| compound | case | theory | remark | infrared band strength per cell for out-of-plane polarisation [km/mol] |
|---|---|---|---|---|
| bare Ru(0001) | band of the symmetric N-C stretch of CH3 bonded to N (mixed with the rock of CH3 bonded to N; one mode per cell) at the reacting site before the step NMe2* + H* → HNMe2 (earlier: HNMe2 dissociates at a bond to H), 1.0 nm² cell | rev-vdW-DF2 | not checked against measurements | 5.1 |